With PET-OMat-S (machine-learned potential), we obtain for rhombohedral NiAgCu₃ (112̄0) (space group R3m) (5.2-Å-thick slab) a surface energy per unit area of 1.42 J/m².

Calculations on cubic Ca₆Mg₂N (111) (space group Fm3̄m) (17.7-Å-thick slab) with DFT-PBEsol yield a surface energy per unit area of 0.59 J/m².

Calculations on alpha-osmium tetraphosphide (010) (14.0-Å-thick slab) with hybrid DFT (HSE06) yield a surface energy per unit area of 1.72 J/m².

Calculations on orthorhombic Y₂HfO₅ (001) (space group Cmcm) (10.8-Å-thick slab) with PET-OMAD-S (machine-learned potential) yield a surface energy per unit area of 1.38 J/m².

With MS2, we obtain for cubic CrFeSi (110) (space group F4̄3m) (16.8-Å-thick slab) (remark: doubtful: it includes the strain energy of another functional's geometry) a surface energy per unit area of 3.09 J/m².

Calculations on the (110) surface of ScZrRuIr (space group F-43m) (6.8 Å film) with DFT (r2SCAN) yield a surface energy per unit area of 2.23 J/m².

With DFT-PBEsol, we obtain for tetragonal Ga₂Sn₂Bi (101) (space group I4/mmm) (7.5-Å-thick slab) a surface energy per unit area of 0.44 J/m².

Calculations on trigonal Pb₃Sn₃S₂Se₄ (101̄0) (space group P3̄m1) (10.9-Å-thick slab) with DFT-PBEsol yield a surface energy per unit area of 0.42 J/m².

With MACE-MPA-0 (machine-learned potential), we obtain for monoclinic YNiAu (001) (space group P2₁/c) (13.7-Å-thick slab) a surface energy per unit area of 1.22 J/m².

With PET-OMat-S (machine-learned potential), we obtain for trigonal ZrNbCGe (112̄0) (space group P3̄m1) (6.5-Å-thick slab) a surface energy per unit area of 2.05 J/m².

Calculations on trigonal YInSnBr₆ (112̄0) (space group P312) (11.1-Å-thick slab) with PET-OMAD-S (machine-learned potential) yield a surface energy per unit area of 0.19 J/m².

With DFT (r2SCAN), we obtain for rhombohedral Cs₅CuBi₂ (112̄0) (space group R3̄m) (6.4-Å-thick slab) a surface energy per unit area of 0.17 J/m².

With hybrid DFT (HSE06), we obtain for a (001)-oriented surface of monoclinic ZrF₄ (zirconium fluoride) (space group P2₁/c) (7.7-Å-thick slab) a surface energy per unit area of 0.49 J/m².

Calculations on orthorhombic ordered AlP₀.₄Sb₀.₆ (100) (space group Imm2) (6.2-Å-thick slab) with DFT (LDA) (remark: doubtful: it includes the strain energy of another functional's geometry) yield a surface energy per unit area of 0.85 J/m².

With DFT (LDA), we obtain for tetragonal ZrNi₄P₂ (001) (space group P4₂/mnm) (5.3-Å-thick slab) (remark: doubtful: it includes the strain energy of another functional's geometry) a surface energy per unit area of 2.48 J/m².

With PET-OMat-S (machine-learned potential), we obtain for the (010) surface of Pb5Se3Te2 (space group Immm) (9.4 Å film) a surface energy per unit area of 0.18 J/m².